Calculated properties

Within r²SCAN, Bi substituting for Pb (site 3 of 3) in Pb5CdS6 (space group C2/m) (1 in 15) is found to have an a of 7.241 Å, a lattice parameter b of 12.39 Å, a lattice parameter c of 7.279 Å, an average bond length at the dopant site (6 nearest neighbors) of 2.879 Å and a ΔV_atom/V_atom of -0.192 %. Sc5GeS4 (space group I4/m, No. 87) was studied in r²SCAN, where its a equals 8.354 Å, its lattice parameter c equals 5.265 Å, its volumetric mass density equals 3.847 g/cm^3, its mean distance to the closest neighbouring atom equals 2.630 Å and its minimum atomic pair distance r_min equals 2.630 Å. As substituting for Ge in Ti4Co7Ge6 (space group Im-3m) (1 in 12) was studied in r²SCAN, where its a equals 7.592 Å, its average bond length at the dopant site (5 nearest neighbors) equals 2.341 Å and its ΔV_atom/V_atom equals 0.067 %. A N-for-O substitution (next to 2 Sc) in La3ScO6 (space group Amm2, No. 38) (1 in every 18 substituted) was studied in HSE, where its a equals 3.934 Å, its lattice parameter b equals 9.456 Å, its lattice parameter c equals 8.446 Å, its average bond length at the dopant site (2 nearest neighbors) equals 2.108 Å and its ΔV_atom/V_atom equals 0.660 %. A Bi-for-Se substitution in AgInSe2 (space group R-3m, No. 166) (7.14% Bi substitution) was studied in GGA-PBEsol, where its a equals 3.969 Å, its lattice parameter c equals 19.44 Å, its average bond length at the dopant site (6 nearest neighbors) equals 2.949 Å and its ΔV_atom/V_atom equals 2.056 %. Within r2SCAN+D3(BJ), RuAu2O5 (space group I4mm) is found to have an a of 6.009 Å, a lattice parameter c of 6.382 Å, a volumetric mass density of 8.286 g/cm^3, a mean distance to the closest neighbouring atom of 1.896 Å and a mean bond length at the Au site for 4-fold coordination of 2.160 Å. A Sr-for-La substitution (site 1 of 3) in La3BiO3 (space group C2/m, No. 12) (1 in every 18 substituted) was studied in r²SCAN, where its a equals 14.06 Å, its lattice parameter b equals 4.116 Å, its lattice parameter c equals 12.51 Å, its average bond length at the dopant site (4 nearest neighbors) equals 2.661 Å and its ΔV_atom/V_atom equals 0.851 %. Within r²SCAN, Sn7Si5 (space group Pm, No. 6) is found to have an a of 7.468 Å, a lattice parameter b of 4.319 Å and a lattice parameter c of 10.53 Å. A (001)-cut slab of MgScNi (thickness: approx. 8 Å, indexing: ordered cell) was studied in GGA-PBEsol, where its a equals 3.331 Å, its lattice parameter b equals 17.43 Å, its mean distance to the closest neighbouring atom equals 2.540 Å and its thickness between the outermost atoms equals 5.839 Å. A Lu-for-La substitution (12-fold site) in La3PdCu3 (space group C2, No. 5) (1 in every 15 substituted) was studied in r²SCAN, where its a equals 5.839 Å, its lattice parameter b equals 19.45 Å, its lattice parameter c equals 3.887 Å, its average bond length at the dopant site (12 nearest neighbors) equals 3.147 Å and its ΔV_atom/V_atom equals -1.295 %. A Sc-for-Pd substitution (site 1 of 2) in D022 TaPd3 (1 in every 27 substituted) was studied in r²SCAN, where its a equals 3.921 Å, its lattice parameter c equals 7.990 Å, its average bond length at the dopant site (12 nearest neighbors) equals 2.825 Å and its ΔV_atom/V_atom equals 1.141 %. N substituting for O in Sc6Al2O (space group Fm-3m) (1 in 4) was studied in r²SCAN, where its a equals 8.839 Å, its average bond length at the dopant site (6 nearest neighbors) equals 2.174 Å and its ΔV_atom/V_atom equals 0.343 %. Within r²SCAN, a Ba-for-Sr substitution in Sr3Pt4Zn4 (space group I-43m, No. 217) (16.7% Ba substitution) is found to have an a of 7.832 Å, an average bond length at the dopant site (8 nearest neighbors) of 3.285 Å and a ΔV_atom/V_atom of 1.326 %. A (11-20)-cut slab of BaLa3 (≈11-Å-thick layer) was studied in GGA-PBEsol, where its a equals 6.452 Å, its lattice parameter b equals 12.61 Å, its mean distance to the closest neighbouring atom equals 3.551 Å and its thickness between the outermost atoms equals 10.92 Å. ordered PtGe0.5Si0.5 (space group Pmc21, No. 26) was studied in r²SCAN, where its a equals 3.649 Å, its lattice parameter b equals 12.11 Å, its lattice parameter c equals 5.708 Å, its volumetric mass density equals 12.93 g/cm^3, its mean distance to the closest neighbouring atom equals 2.443 Å and its minimum atomic pair distance r_min equals 2.407 Å. Hf2Ti3CN4 (space group I4mm, No. 107) was studied in r²SCAN, where its a equals 3.101 Å and its lattice parameter c equals 22.00 Å. In4Al3P6As (space group P1, No. 1) was studied in r²SCAN, where its a equals 4.053 Å, its lattice parameter b equals 5.743 Å and its lattice parameter c equals 14.63 Å. A Fe-for-Pd substitution (13-fold site) in Pd6Sn2Te (space group P-62m, No. 189) (1 in every 18 substituted) was studied in r²SCAN, where its a equals 7.449 Å, its lattice parameter c equals 3.231 Å, its average bond length at the dopant site (13 nearest neighbors) equals 2.954 Å and its ΔV_atom/V_atom equals -0.148 %. Within HSE, a Se-for-Br substitution (next to 2 Tl) in Cs2Tl3Br5 (space group C2/m, No. 12) (1 in every 15 substituted) is found to have an a of 17.27 Å, a lattice parameter b of 4.912 Å, a lattice parameter c of 12.41 Å, an average bond length at the dopant site (2 nearest neighbors) of 2.868 Å and a ΔV_atom/V_atom of -0.905 %. Within r²SCAN, Ti4Mo4C3N5 (space group P3m1) is found to have an a of 2.925 Å and a lattice parameter c of 21.82 Å. Within r²SCAN, a Se-for-S substitution (next to 1 In, 2 Mg and 1 Sc) in MgScInS4 (space group Imma, No. 74) (1 in every 16 substituted) is found to have an a of 7.554 Å, a lattice parameter b of 7.599 Å, a lattice parameter c of 10.76 Å, an average bond length at the dopant site (4 nearest neighbors) of 2.629 Å and a ΔV_atom/V_atom of 0.923 %. Within HSE, SrO2 (space group Immm, No. 71) is found to have an a of 4.201 Å, a lattice parameter b of 4.444 Å, a lattice parameter c of 4.893 Å, a volumetric mass density of 4.349 g/cm^3, a mean distance to the closest neighbouring atom of 1.832 Å and a minimum atomic pair distance r_min of 1.471 Å. When SrO2 (tetragonal, I4/mmm) is measured, the density is 4.71 g/cm³ (X-ray density). Within GGA-PBEsol, Nb3Co4Ag (space group C2/m) is found to have an a of 7.398 Å, a lattice parameter b of 4.271 Å, a lattice parameter c of 7.367 Å, a volumetric mass density of 9.423 g/cm^3, a mean distance to the closest neighbouring atom of 2.496 Å and a mean bond length at the Nb site for 8-fold coordination of 2.591 Å. An In-for-Zn substitution (next to 4 Se) in HgZn2Se2Te (space group P3m1, No. 156) (1 in every 8 substituted) was studied in r²SCAN, where its a equals 4.287 Å, its lattice parameter c equals 10.45 Å, its average bond length at the dopant site (4 nearest neighbors) equals 2.706 Å and its ΔV_atom/V_atom equals 3.441 %.